Simulation summary

| crystal | space group | system | method | remark | result |
|---|---|---|---|---|---|
| bare Pt(111) | - | reaction HfCpCl3 → C5H4Cl3Hf* + H* (by C-H scission; HfCpCl3 = trichloro(cyclopentadienyl)hafnium), 1.07 nm² cell | RPBE//r2SCAN+rVV10 | r2SCAN+rVV10 missed its lab check on barriers; its electronic state is in doubt | E<sub>a</sub> from the adsorbed state 0.84 eV; E<sub>TS</sub> relative to the separated reactants 1.48 eV |
| ordered Ga<sub>0.125</sub>Al<sub>0.875</sub>N | Cm | Be at the Al position, ordered compound, not a random alloy, Wyckoff site 4b, 4 × N at d<sub>avg</sub> = 1.89 Å | DD-RSH-CAM | this method missed its lab check | acceptor level (-1/0) above E<sub>v</sub> 1.66 eV; acceptor level (-1/0) below E<sub>c</sub> 4.32 eV |